Calculated properties

| formula | case | method | result |
|---|---|---|---|
| transition state for the gas-phase protolysis reaction Si(CH₃)₄ + CH₃OH → Si(CH₃)₃(OCH₃) + CH₄ | singlet reaction channel | ωB97X-D3(BJ) | r_H–C (forming bond) 1.55 Å; H–C Mayer bond order (forming bond) 0.30 |
| gas-phase reaction Ru(dmpd)2 + Si(OH)(NH2)3 → Ru(OSi(NH2)3)(dmpd) + Hdmpd | second reactant: a molecular model of a silanol on nitride; surface modeled: silicon nitride; Hdmpd: 2,4-dimethyl-1,3-pentadiene, dmpd: 2,4-dimethylpentadienyl | ωB97X-D3(BJ) | H-C distance (new bond, second product) 1.10 Å; Mayer bond order of the new H-C bond in the second product 0.96 |
| reactant complex of the gas-phase protolysis Pt(CH3)2(cod) + CH3CH2OH → Pt(CH3CH2O)(CH3)(cod) + CH4 | singlet; cod: 1,5-cyclooctadiene | ωB97X-D3(BJ) | r_H–C (bond formed during the reaction) 2.81 Å; hydrogen-carbon bond order from Mayer analysis for the bond that the reaction forms 0.00 |
| the transition state of the gas-phase protolysis Mo(CH2CHCH2)Cp(CO)2 + (CH3)2NNH2 → Mo(CH3N(CH3)NH)Cp(CO)2 + CH3CHCH2 | singlet path | ωB97X-D3(BJ) | r_H–C (forming bond) 1.32 Å; H–C Mayer bond order (forming bond) 0.66 |
| transition state of the gas-phase protolysis Ru(C2H5)Cp(CO)2 + HBr → Ru(C2H5)Br(CO)2 + CpH | singlet reaction channel | ωB97X-D3(BJ) | r_H–C (forming bond) 1.22 Å; H–C Mayer bond order (forming bond) 0.61 |
| the transition state of the gas-phase silylation TaH3Cp2 + SiH4 → TaH3(SiH3)Cp + CpH | singlet path | ωB97X-D3(BJ) | r_H–C (forming bond) 1.23 Å; H–C Mayer bond order (forming bond) 0.63 |
| transition state of the gas-phase protolysis TaH3Cp2 + PH3 → TaH3(PH2)Cp + CpH | singlet reaction channel | ωB97X-D3(BJ) | r_H–C (forming bond) 1.29 Å; H–C Mayer bond order (forming bond) 0.53 |
| gas-phase protolysis Pt(CH3)2(cod) + (CH3)3CNH2 → Pt((CH3)3CNH)(CH3)(cod) + CH4 | cod: 1,5-cyclooctadiene | ωB97X-D3(BJ) | H-C distance (new bond, second product) 1.10 Å; Mayer bond order of the new H-C bond in the second product 1.00 |